Computed values

AlZn2 in I4/mmm, #139 was studied in r2SCAN, where its real part of the dielectric function at 633 nm equals -23 and its imaginary part of the dielectric constant at a wavelength of 633 nm equals 13.
In2Ag4La3 in C2/m, #12 was studied in r2SCAN, where its real part of the dielectric function at 633 nm equals -8.3 and its imaginary part of the dielectric constant at a wavelength of 633 nm equals 14.
Within r2SCAN, L12 Ag3Mg is found to have a real part of the dielectric function at 633 nm of -15 and an imaginary part of the dielectric constant at a wavelength of 633 nm of 1.5.
Within r2SCAN, NiFe3 in P2/m, #10 is found to have a real part of the dielectric function at 633 nm of -5.6 and an imaginary part of the dielectric constant at a wavelength of 633 nm of 19.
Within r2SCAN, RhFe3O in Pm-3m, #221 is found to have a real part of the dielectric function at 633 nm of 1.4 and an imaginary part of the dielectric constant at a wavelength of 633 nm of 23.
Within r2SCAN, Sr2Pd4BiAs3 in P-4m2 is found to have a real part of the dielectric function at 633 nm of -7.3 and an imaginary part of the dielectric constant at a wavelength of 633 nm of 7.9.
Within r2SCAN, Y2RuIn8 in P4/mmm is found to have a real part of the dielectric function at 633 nm of -5.7 and an imaginary part of the dielectric constant at a wavelength of 633 nm of 28.
Bi2PtPdBa in P2_1/m, #11 was studied in r2SCAN+rVV10, where its real part of the dielectric function at 633 nm equals -2.9 and its imaginary part of the dielectric constant at a wavelength of 633 nm equals 10.
Within r2SCAN, Ir2MnHf3 in P4/mmm, #123 is found to have a real part of the dielectric function at 633 nm of 6.6 and an imaginary part of the dielectric constant at a wavelength of 633 nm of 20.
Zr2PdZn2 in P4/mbm was studied in r2SCAN, where its real part of the dielectric function at 633 nm equals -2.8 and its imaginary part of the dielectric constant at a wavelength of 633 nm equals 22.
Within r2SCAN, PtBa2 in Fm-3m, #225 is found to have a real part of the dielectric function at 633 nm of -4.3 and an imaginary part of the dielectric constant at a wavelength of 633 nm of 3.8.
Within r2SCAN, RuZrSb in F-43m, #216 is found to have a real part of the dielectric function at 633 nm of 6.8 and an imaginary part of the dielectric constant at a wavelength of 633 nm of 5.7.
GaMnHf in P6_3/mmc, #194 was studied in r2SCAN, where its real part of the dielectric function at 633 nm equals 0.00 and its imaginary part of the dielectric constant at a wavelength of 633 nm equals 22.
Within r2SCAN+rVV10, Y6GaTe5 in C2/m is found to have a real part of the dielectric function at 633 nm of 4.0 and an imaginary part of the dielectric constant at a wavelength of 633 nm of 7.1.
Within r2SCAN, La4Ag3Si in P4/mmm is found to have a real part of the dielectric function at 633 nm of 0.19 and an imaginary part of the dielectric constant at a wavelength of 633 nm of 16.
Within r2SCAN, BiSnIn6 in P4/mmm, #123 is found to have a real part of the dielectric function at 633 nm of -34 and an imaginary part of the dielectric constant at a wavelength of 633 nm of 21.
Within r2SCAN, NbTiHf2C4 in P2/m, #10 is found to have a real part of the dielectric function at 633 nm of 11 and an imaginary part of the dielectric constant at a wavelength of 633 nm of 11.
Within r2SCAN, ScHfCuGa in F-43m is found to have a real part of the dielectric function at 633 nm of 0.19 and an imaginary part of the dielectric constant at a wavelength of 633 nm of 19.
InRu3V2 in P4/mmm, #123 was studied in r2SCAN, where its real part of the dielectric function at 633 nm equals 14 and its imaginary part of the dielectric constant at a wavelength of 633 nm equals 38.
Ga2SrBa2 in Immm, #71 was studied in r2SCAN, where its real part of the dielectric function at 633 nm equals -0.66 and its imaginary part of the dielectric constant at a wavelength of 633 nm equals 13.
Within r2SCAN, AlMoTi2 in P4/mmm, #123 is found to have a real part of the dielectric function at 633 nm of 10 and an imaginary part of the dielectric constant at a wavelength of 633 nm of 28.
Within r2SCAN, La2Ir4CuSi3 in P-4m2 is found to have a real part of the dielectric function at 633 nm of 0.94 and an imaginary part of the dielectric constant at a wavelength of 633 nm of 21.
Nb3NiS6 in P6_322, #182 was studied in r2SCAN, where its real part of the dielectric function at 633 nm equals 12 and its imaginary part of the dielectric constant at a wavelength of 633 nm equals 3.3.
Mg8RuIr2 in Immm was studied in r2SCAN, where its real part of the dielectric function at 633 nm equals -1.6 and its imaginary part of the dielectric constant at a wavelength of 633 nm equals 22.